Simulation summary

Task: estimate the r2SCAN meta-GGA result for V_O near the a-Al2O3/a-SiO2 interface (0.5 Å into the amorphous Al2O3 from interface 2) (remark: one site in one model; includes a wider rearrangement of the stack; a lower structure may be missing; the same calculation in HSE06 missed its lab check).
Answer: transition level above valence band of amorphous Al2O3 (+2/0) 2.62 eV